Calculated properties

vdW-DF2 predicts that the point defect Br(Te) in monoclinic Cu2HgSiSe2Te2 (C2) (1 in 8) (remark: doubtful: it includes the strain energy of another functional's geometry) has a substitution energy of -0.65 eV.
r2SCAN+rVV10 gives the point defect Si(W) in monoclinic SrWO4 (strontium tungstate) (C2/c) (1 in 4) a substitution energy of 3.48 eV.
SevenNet-0 (machine-learned potential) gives the point defect P(S) in tetragonal Be2Zn3SSe4 (I-4m2) (1 in 5) a substitution energy of 1.44 eV.
SevenNet-l3i5 (machine-learned potential) predicts that the point defect N(O) in pinchite (Hg5O4Cl2) (1 in 16) has a substitution energy of 2.96 eV.
DFT (LDA) predicts that the point defect S(P) (site 3 of 4) in rhombohedral AlB3P4 (R3m) (1 in 16) (remark: doubtful: it includes the strain energy of another functional's geometry) has a substitution energy of -0.87 eV.
DFT-r2SCAN gives the point defect Cu(Pd) in tetragonal PdAgZn2 (P4/mmm) (1 in 8) (remark: doubtful: it includes the strain energy of another functional's geometry) a substitution energy of 1.06 eV.
SevenNet-l3i5 (machine-learned potential) gives the point defect Fe(Ru) (4-fold site) in hexagonal MgRu6As4 (P-6m2) (1 in 18) a substitution energy of 0.11 eV.
DFT-PBEsol predicts that Nb substituting for Ta in M-type GdTaO4 (C2/c) (1 in 4) has a substitution energy of 0.52 eV.
r2SCAN+SOC gives P substituting for As in BaCu6As2 (P4/mmm) (1 in 8) a substitution energy of -0.17 eV.
DFT-PBEsol gives N substituting for C in Hf4ZrC4 (I4/m) (1 in 16) (remark: doubtful: two programs disagree under PBEsol) a substitution energy of -2.07 eV.
DFT (LDA) gives the point defect F(O) in rhombohedral LaCuO3 (1 in 24) (remark: doubtful: it includes the strain energy of another functional's geometry) a substitution energy of -1.53 eV.
DFT-r2SCAN gives the point defect Bi(Te) in tetragonal AgCd2AlTe4 (I-42m) (1 in 16) a substitution energy of 1.94 eV.